First-principles data

Crystal & Space group & Method & vL (polycrystal) [km s⁻¹] & Transverse acoustic velocity vT in polycrystalline form [km s⁻¹] & Debye temperature derived from elastic moduli [K] \\
\hline
AlIn2Ga2As5 & Cm & PET-OMAD-S (machine-learned potential) & 4.378 & 2.403 & 273.3 \\